Calculations on the P21/c monoclinic phase of ZrO2 with Ga dopants at 12.5% of cation sites and charge-neutralizing O vacancies at 3.12% of sites (polar-phase (001) in-plane lattice, ε∥ = +2%, this phase in its lowest-energy epitaxial orientation, single quasirandom Zr28Ga4O62 supercell) with r2SCAN+rVV10 yield an average bond distance of Ga to its bonded neighbors of 1.977 Å.

With r2SCAN+rVV10, we obtain for wurtzite GaN co-doped with Be (8.33% of cation sites) and Sn (8.33% of cation sites) (no applied stress, one SQS realization with cell contents Ga40Be4Sn4N48) an average bond distance of Ga to its bonded neighbors of 1.945 Å.